[the Bethe-Salpeter equation (on r2SCAN's bands, from HSE06's gap)] CaGeP2S6 [P21, #4], gap: HSE06: photon energy of the first bright exciton (counted from HSE06's gap) = 3.28 eV
[the Bethe-Salpeter equation (on r2SCAN's bands, from HSE06's gap)] CaTiO3 [R3c, #161], gap: HSE06: photon energy of the first bright exciton (counted from HSE06's gap) = 4.03 eV
[the Bethe-Salpeter equation (on r2SCAN's bands, from HSE06's gap)] CsBrCl4 [C2/m, #12], gap: HSE06: photon energy of the first bright exciton (counted from HSE06's gap) = 2.75 eV
[the Bethe-Salpeter equation (on r2SCAN's bands, from HSE06's gap)] K4SeS [P4/mmm, #123], gap: HSE06: photon energy of the first bright exciton (counted from HSE06's gap) = 2.65 eV
[the Bethe-Salpeter equation (on r2SCAN's bands, from HSE06's gap)] BaAsS3 [P21/c, #14], gap: HSE06: photon energy of the first bright exciton (counted from HSE06's gap) = 2.64 eV
[the Bethe-Salpeter equation (on r2SCAN's bands, from HSE06's gap)] GeS2 [Pmc21, #26], gap: HSE06: photon energy of the first bright exciton (counted from HSE06's gap) = 2.39 eV
[the Bethe-Salpeter equation (on r2SCAN's bands, from HSE06's gap)] LiBr3·2H2O [P1, #1], gap: HSE06: photon energy of the first bright exciton (counted from HSE06's gap) = 2.60 eV
[the Bethe-Salpeter equation (on r2SCAN's bands, from HSE06's gap)] LiSr2ReO6 [I4/m, #87], gap: HSE06: photon energy of the first bright exciton (counted from HSE06's gap) = 2.69 eV
[the Bethe-Salpeter equation (on r2SCAN's bands, from HSE06's gap)] Mg2NF [I41/amd, #141], gap: HSE06: photon energy of the first bright exciton (counted from HSE06's gap) = 3.33 eV